| crystal | symmetry | functional | real part ε1 of the complex permittivity for 633 nm light | imaginary permittivity ε″ at 633 nm |
|---|---|---|---|---|
| AgBi2 | C2/m | r2SCAN+rVV10 | -22 | 20 |